When substitutional chlorine on the nitrogen site (next to 3 Hf and 3 Zr) in Hf3Zr5N8 (#166) (substituted fraction x = 1/16) is calculated with GGA-PBEsol, the density of states within about 0.4 eV of the Fermi level is 0.326 states/eV per atom.
We ran DFT-LDA on a neutral calcium antisite on the tin site (site 3 of 3) in Ca2IrSn8 (#123) (cell size N_atoms = 33) and found that its density of states within about 0.4 eV of the Fermi level is 0.424 states/eV per atom.
When a neutral Cu-on-Y antisite (14-fold site) in Y6CuBi2 (P31m) (27-atom cell) is calculated with r2SCAN meta-GGA (remark: doubtful: two programs disagree under PBEsol), the density of states within about 0.4 eV of the Fermi level is 0.691 states/eV per atom and the net spin moment of the cell is 13.73 μB.
When substitutional tantalum on the tungsten site in Nb4W2RuCu (#166) (substituted fraction x = 1/8) is calculated with GGA-PBEsol, the density of states within about 0.4 eV of the Fermi level is 0.609 states/eV per atom.